Simulation summary

PBEsol+DMFT predicts that a (100)-oriented Fe2Nd2O3Se2 surface (#139) (t_film = 3.9 Å) (remark: 4f levels left out) has a computed band gap of 1.78 eV.

revTPSS predicts that ScAlNa2Se4 (#10) has a computed band gap of 1.04 eV.

PBEsol predicts that a (100)-oriented BeCsF3 surface (#19) (t_film = 7.2 Å) has a computed band gap of 6.36 eV.

HSE06 gives AlGaMgS3Se (#1) a computed band gap of 3.83 eV.

r²SCANh predicts that ordered PbS0.25Te0.5Se0.25 (#139) has a computed band gap of 0.93 eV.

PBEsol predicts that AlAg5 (#189) has a computed band gap of 0.00 eV.

HISS predicts that Rh2Ge (Pnma) has a computed band gap of 0.00 eV.

r²SCAN gives the (100) surface of FeIr2 (C2/m) (9.3 Å film) (remark: not the ground state) a computed band gap of 0.00 eV.

B3PW91 predicts that Rb6TeSF2 (#225) has a computed band gap of 3.26 eV.

PBEsol gives Ga4Co2Ru (#139) a computed band gap of 0.00 eV.

PBEsol+DMFT gives a (010)-oriented cobalt pyrovanadate surface (#12) (t_film = 12.7 Å) a computed band gap of 2.10 eV.

SG4 predicts that a (010)-oriented PtBa2Si surface (#38) (t_film = 5.0 Å) has a computed band gap of 0.00 eV.

HSE06 gives a (11-20)-oriented TlPbCsBr6 surface (#149) (t_film = 3.8 Å) a computed band gap of 3.05 eV.

HSE06 gives a (001)-oriented Ni4TiP2 surface (#136) (t_film = 3.5 Å) a computed band gap of 0.00 eV.

HSE06 predicts that a (010)-oriented ordered PbSe0.8Te0.2 surface (#71) (t_film = 9.3 Å) has a computed band gap of 1.23 eV.

r²SCAN predicts that Fe2Co3Pt3Ni4 (P-1) has a computed band gap of 0.00 eV.

HSE06 gives a (110)-oriented Sn2GaAu2 surface (#36) (t_film = 8.1 Å) a computed band gap of 0.00 eV.

HSE06 gives a (101)-oriented SnGa6 surface (#125) (t_film = 11.8 Å) a computed band gap of 0.00 eV.

rev-vdW-DF2 gives Pd3Te2Se2 (Cm) a computed band gap of 0.00 eV.

HSE12s gives AlY3Se2 (#71) a computed band gap of 0.00 eV.

PBEsol+DMFT gives Sc3RuGa2Al3 (P-62m) a computed band gap of 0.00 eV.

HSE06 predicts that the (100) surface of Pt4Zn3Ga (I4/mmm) (4.0 Å film) has a computed band gap of 0.00 eV.

In experiments on OsP4 (P-1), the band gap is 0.6 eV (h, triclinic, powder, 450 to 500 K, thermal gap, twice the resistivity activation energy, resistivity vs temperature). LDA gives beta-osmium tetraphosphide a computed band gap of 1.19 eV.

HSE06 predicts that Ba3Li2ZnCd3Ga6 (C2) has a computed band gap of 0.00 eV.